DFT results

formula, system, theory, remark, result
short-circuited Mo(110)/Pca2_1-Hf0.5Zr0.5O2(001)/Mo(110) heterostructure, "8 cation planes thick, ordered alloy, bcc Mo strained to fit the film, abrupt single-domain model, polarization counted from cubic fluorite, with 1/2 O added and 1/2 H added for each outermost cation at its top interface", PBEsol on r²SCAN+rVV10 geometries, not checked against measurements, "average electron barrier of the two contacts, poled up minus poled down -0.05 eV; energy of the up-polarized state relative to the down-polarized state -0.04 J/m^2"
zero-bias junction of FE Hf0.5Zr0.5O2(001) (Pca2_1) with Ti-terminated TiN(111) on both sides, "8 cation planes thick, ordered alloy, rock-salt TiN strained to fit the film, abrupt single-domain model, polarization counted from cubic fluorite, with 1/2 N added for each outermost cation at its top interface", TASK on r²SCAN+rVV10 geometries, "not checked against measurements; a band edge is near the Fermi level in r2SCAN+rVV10, so carriers may spill into the film", "average electron barrier of the two contacts, poled up minus poled down -0.33 eV"
a shorted capacitor of polar (Pca21) Hf0.5Zr0.5O2 (111) between Ru(0001) electrodes, "6 cation planes thick, ordered alloy, hcp Ru strained to fit the film, abrupt single-domain model, polarization counted from cubic fluorite, with W in place of all the outermost cations and 1 O added for each outermost cation at its top interface", TASK on r²SCAN+rVV10 geometries, not checked against measurements, "average electron barrier of the two contacts, poled up minus poled down -0.35 eV"
a shorted capacitor of wurtzite Al0.67Sc0.33N (0001) between Pt(111) electrodes, "8 cation planes thick, ordered alloy with zigzag chains of the rarer cation, fcc Pt strained to fit the film, abrupt single-domain model, with 1/3 N removed and 1/3 O added for each outermost cation at its top interface", r²SCAN+rVV10, not checked against measurements, "average electron barrier of the two contacts, poled up minus poled down -0.48 eV; energy of the up-polarized state relative to the down-polarized state 0.00 J/m^2; V_top for equally stable P↑ and P↓ states (first order) 0.00 V"
wurtzite Al0.67Sc0.33N(0001) film sandwiched between two Al(111) electrodes under short-circuit boundary conditions, "8 cation planes thick, ordered alloy with zigzag chains of the rarer cation, fcc Al strained to fit the film, abrupt single-domain model, with 1/3 F added for each outermost cation at its top interface", r²SCAN+rVV10, not checked against measurements; an electrode reconstructed, "average electron barrier of the two contacts, poled up minus poled down -0.63 eV; energy of the up-polarized state relative to the down-polarized state -0.17 J/m^2; V_top for equally stable P↑ and P↓ states (first order) 0.08 V"
a shorted capacitor of polar (Pca21) Hf0.5Zr0.5O2 (001) between W(110) electrodes, "8 cation planes thick, ordered alloy, bcc W strained to fit the film, abrupt single-domain model, polarization counted from cubic fluorite, with 1/2 O removed for each outermost cation at its top interface", RPBE on r²SCAN+rVV10 geometries, not checked against measurements, "average electron barrier of the two contacts, poled up minus poled down -0.44 eV; energy of the up-polarized state relative to the down-polarized state 0.26 J/m^2"
short-circuited Pt(001)/PbTiO3(001)/Pt(001) capacitor with a tetragonal P4mm film, "17 cation planes thick, ending in PbO, fcc Pt strained to fit the film, abrupt single-domain model, with Sr in place of all the outermost cations at its top interface", LDA on r²SCAN+rVV10 geometries, "not checked against measurements; carriers spilled into the film in r2SCAN+rVV10, so barriers and fields reflect a pinned band edge, not the interface", "average electron barrier of the two contacts, poled up minus poled down -0.66 eV"